{"formula": "Re_3 cluster on the clean GaN(10-10) surface", "case": "lowest form found, unreacted with the surface", "xc": "r2SCAN+rVV10", "remark": "this method missed its lab check", "E/atom above the bulk metal [eV]": 3.20, "average binding energy per atom of the supported cluster, free-atom reference (positive = bound) [eV]": 4.76}
{"formula": "Fe_2 on Si(111):CH3, one CH3 per outermost Si atom", "case": "lowest form found, unreacted with the surface", "xc": "rev-vdW-DF2", "remark": "the same calculation in r2SCAN+rVV10 missed its lab check; an atom lies within the surface; the lowest form lies wholly beneath the top layer; the flat form isn't level", "E/atom above the bulk metal [eV]": 1.58, "average binding energy per atom of the supported cluster, free-atom reference (positive = bound) [eV]": 3.45}